Calculated properties

Formula & Case & Functional & Remark & Adsorption energy before reaction (negative if bound) [eV] \\
\hline
bare Cu2O(111) & reaction TiCl4 → TiCl3* + Cl* (dissociative adsorption), cell area 1.24 nm² & rev-vdW-DF2//r²SCAN+rVV10 & not checked against measurements; includes a rearrangement of the surface; other bonds change too & -2.75 \\